| formula | system | method | remark | activation barrier from the separately adsorbed reactants [eV] |
|---|---|---|---|---|
| step in which adsorbed RuCl4 and adsorbed H react to give adsorbed RuCl3 and adsorbed HCl on Ru(0001) | - | optB88-vdW//rev-vdW-DF2 | the same calculation in rev-vdW-DF2 missed its lab check; probably too high; only an estimate, as no saddle converged; the top lies below the separated reactants or products | 1.73 |
| the reaction MoO(acac)2(OH)* + H* → MoO(acac)2* + H2O* on Mo(321) | acac: acetylacetonate | rev-vdW-DF2 | this method missed its lab check; a lower path, on which other bonds change too, may exist; only an estimate, as no saddle converged | 2.86 |